First-principles data

* BaLa2Ru (R-3m): r²SCAN bulk modulus 21 GPa
* ScTi5N4 (C2/m): r²SCAN bulk modulus 205 GPa